Simulation summary

compound; system; functional; remark; log₁₀ of the net reaction rate per surface site (s⁻¹) at 150 °C, side reactions ignored; log₁₀ of the net reaction rate per surface site (s⁻¹) at 250 °C, side reactions ignored; log₁₀ of the net reaction rate per surface site (s⁻¹) at 350 °C, side reactions ignored
amorphous SiO2 with 4.1 OH per nm²; "reaction O-H* + HfI4 → O-HfI3* + HI at a full inhibitor layer of (dimethylamino)trimethylsilane (bound by SiMe3(NMe2) + H* → SiC3H9* + C2H7N; 2.8 per nm²), 1.45 nm² cell, gas at 10 Pa"; transition-state theory on HSE06-D3(BJ)//r²SCAN+rVV10; "not checked against measurements; an unconfirmed saddle; one patch of a glass that a learned potential made; the slab has a lower form; with estimated vibrations"; -14.8; -12.2; -10.4